Q: What does PET-OMat-S (machine-learned potential) give for CoBi2GeO6 (R3, no. 146)?
A: The lowest optical phonon at the zone centre (negative if imaginary) is 86.46 cm⁻¹.

Task: estimate the PET-OMAD-S (machine-learned potential) result for AgGaC (F-43m, no. 216).
Answer: lowest optical phonon at the zone centre (negative if imaginary) 101.9 cm⁻¹

Q: What does DFT (LDA) give for θ-CuGa2 (P4/mmm) (+4.5% biaxial strain in the (001) plane) (remark: doubtful)?
A: The mean Fermi velocity is 10.42 10⁵ m/s and the energy relative to the unstrained cell is 24.42 meV/atom.

Q: What does DFT-r2SCAN give for InAuP2 (R3m, no. 160)?
A: The calculated band gap is 0.0 eV.